[transition-state theory on HSE06-D3(BJ)//r2SCAN+rVV10] β-Si3N4(0001) with 6.0 Si-H and 6.0 NH per nm², butanethiol adsorbed, 1.50 nm² cell (remark: not checked against measurements): activation energy for molecular desorption from the Arrhenius equation at 250 °C = 0.56 eV, log10 of the first-order rate constant for molecular desorption in s⁻¹ at 150 °C = 9.9, log10 of the first-order rate constant for molecular desorption in s⁻¹ at 250 °C = 11.2, log10 of the first-order rate constant for molecular desorption in s⁻¹ at 350 °C = 12.1, log10 of the first-order rate constant for molecular desorption in s⁻¹ at 450 °C = 12.7
[transition-state theory on optB88-vdW//r2SCAN+rVV10] bare Cu(111) slab, tetrakis(ethylmethylamido)hafnium adsorbed, 1.48 nm² supercell (remark: not checked against measurements): activation energy for molecular desorption from the Arrhenius equation at 250 °C = 1.45 eV, log10 of the first-order rate constant for molecular desorption in s⁻¹ at 150 °C = 4.3, log10 of the first-order rate constant for molecular desorption in s⁻¹ at 250 °C = 7.7, log10 of the first-order rate constant for molecular desorption in s⁻¹ at 350 °C = 9.9, log10 of the first-order rate constant for molecular desorption in s⁻¹ at 450 °C = 11.5
[transition-state theory on r2SCAN+rVV10] bare tetragonal W2N(001), of the β-Mo2N type, H2 adsorbed, 1.46 nm² supercell (remark: not checked against measurements; the adsorbed molecule has a nearly broken bond; the slab has a lower form): activation energy for molecular desorption from the Arrhenius equation at 250 °C = 0.76 eV, log10(ν_des / s⁻¹) for desorption of the intact molecule at 250 °C = 15.5, log10 of the first-order rate constant for molecular desorption in s⁻¹ at 150 °C = 6.4, log10 of the first-order rate constant for molecular desorption in s⁻¹ at 250 °C = 8.1, log10 of the first-order rate constant for molecular desorption in s⁻¹ at 350 °C = 9.3, log10 of the first-order rate constant for molecular desorption in s⁻¹ at 450 °C = 10.2
[transition-state theory on rev-vdW-DF2//r2SCAN+rVV10] bare Mo(110), Mo(CO)6 adsorbed on a full inhibitor layer of CF3COOH (bound by CF3COOH → C2OF3* + O* + ½ H2; 3.9 per nm²), less one molecule per cell,, 1.54 nm² cell (remark: not checked against measurements; with estimated vibrations): activation energy for molecular desorption from the Arrhenius equation at 250 °C = 0.47 eV, log10 of the first-order rate constant for molecular desorption in s⁻¹ at 150 °C = 10.8, log10 of the first-order rate constant for molecular desorption in s⁻¹ at 250 °C = 11.9, log10 of the first-order rate constant for molecular desorption in s⁻¹ at 350 °C = 12.6
[transition-state theory on HSE06-D3(BJ)//r2SCAN+rVV10] amorphous MoO₃, OH coverage 4.1 nm⁻² (native MoOx model), bis(acetylacetonato)dicarbonylruthenium adsorbed, 1.46 nm² supercell (remark: not checked against measurements; one patch of a glass that a learned potential made): activation energy for molecular desorption from the Arrhenius equation at 250 °C = 1.17 eV, log10 of the first-order rate constant for molecular desorption in s⁻¹ at 150 °C = 5.8, log10 of the first-order rate constant for molecular desorption in s⁻¹ at 250 °C = 8.5, log10 of the first-order rate constant for molecular desorption in s⁻¹ at 350 °C = 10.3, log10 of the first-order rate constant for molecular desorption in s⁻¹ at 450 °C = 11.6
[transition-state theory on HSE06-D3(BJ)//r2SCAN+rVV10] amorphous TiO₂ with 4.1 OH per 100 Å² of surface, bis(ethylcyclopentadienyl)ruthenium adsorbed on a full inhibitor layer of (dimethylamino)trimethylsilane (bound by SiMe3(NMe2) + H* → SiC3H9* + C2H7N; 3.4 per nm²), less one molecule per cell,, 1.46 nm² supercell (remark: not checked against measurements; one patch of a glass that a learned potential made; with estimated vibrations): activation energy for molecular desorption from the Arrhenius equation at 250 °C = 0.93 eV, log10 of the first-order rate constant for molecular desorption in s⁻¹ at 150 °C = 7.1, log10 of the first-order rate constant for molecular desorption in s⁻¹ at 250 °C = 9.3, log10 of the first-order rate constant for molecular desorption in s⁻¹ at 350 °C = 10.7
[transition-state theory on optB88-vdW//r2SCAN+rVV10] bare TiN(100), WCl5 adsorbed on a full inhibitor layer of acetic acid (bound by AcOH → C2H3O2* + ½ H2; 5.6 per nm²), 1.78 nm² cell (remark: not checked against measurements; each molecule is taken to wait as the bound ion; the adsorbed precursor is ionized, so this holds only at about one per cell; with estimated vibrations): activation energy for molecular desorption from the Arrhenius equation at 400 °C = 1.20 eV, log10 of the first-order rate constant for molecular desorption in s⁻¹ at 250 °C = 5.4, log10 of the first-order rate constant for molecular desorption in s⁻¹ at 400 °C = 8.0, log10 of the first-order rate constant for molecular desorption in s⁻¹ at 550 °C = 9.6
[transition-state theory on r2SCAN+rVV10] amorphous Si2N2O with 1.7 NH2, 3.4 OH and 3.4 NH per nm², MoCl5 adsorbed on a full inhibitor layer of (dimethylamino)trimethylsilane (bound by SiMe3(NMe2) + H* → SiC3H9* + C2H7N; 2.5 per nm²), less one molecule per cell,, 1.18 nm² cell (remark: not checked against measurements; one patch of a glass that a learned potential made; the slab has a lower form; with estimated vibrations): activation energy for molecular desorption from the Arrhenius equation at 400 °C = 0.58 eV, log10(ν_des / s⁻¹) for desorption of the intact molecule at 400 °C = 16.5, log10 of the first-order rate constant for molecular desorption in s⁻¹ at 250 °C = 10.9, log10 of the first-order rate constant for molecular desorption in s⁻¹ at 400 °C = 12.2, log10 of the first-order rate constant for molecular desorption in s⁻¹ at 550 °C = 13.0
[transition-state theory on HSE06-D3(BJ)//r2SCAN+rVV10] amorphous SiO₂ with 4.1 OH per 100 Å² of surface, tricarbonyl(1,3-cyclohexadiene)ruthenium adsorbed on a full inhibitor layer of butylphosphonic acid (bound by BuPO3H2 + OH* → PC4H10O3* + H2O; 3.4 per nm²), 1.45 nm² supercell (remark: not checked against measurements; one patch of a glass that a learned potential made; the slab has a lower form; with estimated vibrations): activation energy for molecular desorption from the Arrhenius equation at 250 °C = 0.53 eV, log10 of the first-order rate constant for molecular desorption in s⁻¹ at 150 °C = 11.7, log10 of the first-order rate constant for molecular desorption in s⁻¹ at 250 °C = 12.9
[transition-state theory on r2SCAN+rVV10] amorphous Al₂O₃ with 7.2 OH per 100 Å² of surface, hexafluoroacetylacetone (enol) adsorbed, 1.11 nm² supercell (remark: not checked against measurements; one patch of a glass that a learned potential made; the slab has a lower form): activation energy for molecular desorption from the Arrhenius equation at 250 °C = 1.33 eV, log10(ν_des / s⁻¹) for desorption of the intact molecule at 250 °C = 19.0, log10 of the first-order rate constant for molecular desorption in s⁻¹ at 150 °C = 3.2, log10 of the first-order rate constant for molecular desorption in s⁻¹ at 250 °C = 6.3, log10 of the first-order rate constant for molecular desorption in s⁻¹ at 350 °C = 8.3, log10 of the first-order rate constant for molecular desorption in s⁻¹ at 450 °C = 9.7
[transition-state theory on rev-vdW-DF2//r2SCAN+rVV10] bare W(110) slab, isopropoxodimethylaluminium adsorbed on a full inhibitor layer of bis(dimethylamino)dimethylsilane (bound by SiMe2(NMe2)2 → SiC4H12N* + C2H6N*; 1.3 per nm²), less one molecule per cell,, 1.48 nm² supercell (remark: not checked against measurements; with estimated vibrations): activation energy for molecular desorption from the Arrhenius equation at 250 °C = 2.34 eV, log10 of the first-order rate constant for molecular desorption in s⁻¹ at 150 °C = -8.0, log10 of the first-order rate constant for molecular desorption in s⁻¹ at 250 °C = -2.6, log10 of the first-order rate constant for molecular desorption in s⁻¹ at 350 °C = 1.0
[transition-state theory on optB88-vdW//r2SCAN+rVV10] bare Ru(0001) slab, tetraisopropoxohafnium adsorbed on a full inhibitor layer of butanethiol (bound by BuSH → C4H9S* + ½ H2; 5.7 per nm²), 1.57 nm² supercell (remark: not checked against measurements; with estimated vibrations): activation energy for molecular desorption from the Arrhenius equation at 250 °C = 1.01 eV, log10 of the first-order rate constant for molecular desorption in s⁻¹ at 150 °C = 7.8, log10 of the first-order rate constant for molecular desorption in s⁻¹ at 250 °C = 10.2, log10 of the first-order rate constant for molecular desorption in s⁻¹ at 350 °C = 11.7
[transition-state theory on rev-vdW-DF2//r2SCAN+rVV10] bare Pt(111), butanal adsorbed, 1.07 nm² cell (remark: this method missed its lab check on desorption; its electronic state is in doubt): activation energy for molecular desorption from the Arrhenius equation at 250 °C = 0.59 eV, log10 of the first-order rate constant for molecular desorption in s⁻¹ at 150 °C = 11.2, log10 of the first-order rate constant for molecular desorption in s⁻¹ at 250 °C = 12.6
[transition-state theory on optB88-vdW//r2SCAN+rVV10] AlN(0001) slab in which three of every four top aluminum atoms carry NH₂ and the fourth carries NH₃, acetylacetone (enol) adsorbed, 1.00 nm² supercell (remark: not checked against measurements; the polar slab has an unscreened field): activation energy for molecular desorption from the Arrhenius equation at 250 °C = 0.61 eV, log10 of the first-order rate constant for molecular desorption in s⁻¹ at 150 °C = 9.6, log10 of the first-order rate constant for molecular desorption in s⁻¹ at 250 °C = 11.0, log10 of the first-order rate constant for molecular desorption in s⁻¹ at 350 °C = 11.9, log10 of the first-order rate constant for molecular desorption in s⁻¹ at 450 °C = 12.5
[transition-state theory on r2SCAN+rVV10] amorphous Ta2O5 with 4.7 OH per nm², (2,4-dimethylpentadienyl)(ethylcyclopentadienyl)ruthenium adsorbed, 1.27 nm² cell (remark: not checked against measurements; one patch of a glass that a learned potential made; the slab has a lower form): activation energy for molecular desorption from the Arrhenius equation at 250 °C = 1.35 eV, log10(ν_des / s⁻¹) for desorption of the intact molecule at 250 °C = 18.8, log10 of the first-order rate constant for molecular desorption in s⁻¹ at 150 °C = 2.7, log10 of the first-order rate constant for molecular desorption in s⁻¹ at 250 °C = 5.8, log10 of the first-order rate constant for molecular desorption in s⁻¹ at 350 °C = 7.8, log10 of the first-order rate constant for molecular desorption in s⁻¹ at 450 °C = 9.3
[transition-state theory on rev-vdW-DF2//r2SCAN+rVV10] amorphous InGaZnO₄ with 6.9 OH per 100 Å² of surface, HfCl4 adsorbed, 1.16 nm² supercell (remark: not checked against measurements; includes a rearrangement of the surface; one patch of a glass that a learned potential made; the adsorbed molecule has a nearly broken bond; the slab has a lower form): activation energy for molecular desorption from the Arrhenius equation at 250 °C = 2.71 eV, log10 of the first-order rate constant for molecular desorption in s⁻¹ at 150 °C = -13.7, log10 of the first-order rate constant for molecular desorption in s⁻¹ at 250 °C = -7.5, log10 of the first-order rate constant for molecular desorption in s⁻¹ at 350 °C = -3.3, log10 of the first-order rate constant for molecular desorption in s⁻¹ at 450 °C = -0.3